Calculated properties

We ran r²SCAN on a (103) slab of Co3Ir8Ge4 in No. 123 (slab: large) and found that its adsorption energy of N by r2SCAN is -0.12 eV, its adsorption energy of O by r2SCAN is 0.06 eV and its adsorption energy of N less that of O by r2SCAN is -0.18 eV.